At the GGA-PBE level, PtAgCu4 intermetallic (Pm, monoclinic) (+0.5% biaxial strain in the (001) plane) shows a D(E) averaged from about 0.2 eV below to about 0.2 eV above EF of 0.289 states/eV per atom.